{"compound": "cubic AlN", "space_group": "#225", "system": "lead-on-aluminum substitution, 1 in 27", "method": "DFT (PBE)", "lattice parameter along the a axis [Å]": 4.123, "average bond length at the dopant site (6 nearest neighbors) [Å]": 2.247, "relative change in volume per atom [%]": 4.042}